DFT results

Calculations on rhombohedral In2Ga5P3Bi4 (space group R3m) with r2SCAN yield a density of states within about 0.4 eV of the Fermi level of 0.069 states/eV per atom.
Calculations on Pb6S5 (space group C2/m) (-1% biaxial strain in the (001) plane) with mBEEF yield a density of states within about 0.4 eV of the Fermi level of 0.139 states/eV per atom.
With PBEsol, we obtain for rhombohedral Pb2Zn3S2Te3 (space group R3m) a volume of 29.9 Å³ per atom.
Calculations on tetragonal Mn2FeAl (space group P4/mmm) (lattice parameters set to Mn2FeGa values) with HSE06 (remark: doubtful: it relaxed to a cell whose proportions differ from the given one's by over 8%) yield a calculated band gap of 0.00 eV.